Simulation summary

When substitutional F at the O site in low-density amorphous InGaZnO4 (ρ = 5.53 g/cm³) (O site with d(O–Ga) = 1.91 Å and d(O–Zn) = 2.01, 2.03, 2.19 Å in the defect-free cell) is calculated with DD-PBE0 (remark: a learned potential made the glass; not checked against measurements; one site in one model), the V_O filling energy per ½F2 (charge 0 vacant, +1 occupied, εF at the CBM, negative if energy is released) is -4.52 eV and the V_O filling energy per ½F2 (charge +2 vacant, +1 occupied, εF at the CBM, negative if energy is released) is -5.14 eV.